First-principles data

According to r²SCAN, neutral fluorine at an interstitial site (F_i) in AgAlSb4O12 (space group No. 10) (36-atom cell) has an electronic density of states near the Fermi level (within about 0.4 eV) of 0.140 states/eV per atom.

At the r²SCAN level, the neutral phosphorus vacancy (VP) in ordered In0.5Ga0.5P (space group No. 166) (28-atom cell) shows an electronic density of states near the Fermi level (within about 0.4 eV) of 0.283 states/eV per atom.